DFT results

Task: estimate the r²SCAN+D3(BJ) result for a neutral W vacancy in NbWS4 [P-6m2] (24-atom cell).
Answer: density of states N(E) averaged over approximately EF ± 0.4 eV 0.632 states/eV per atom

Q: What does LAK give for neutral W_Si in WSiC₂ [#186] (supercell size: 32 atoms)?
A: The density of states N(E) averaged over approximately EF ± 0.4 eV is 0.359 states/eV per atom.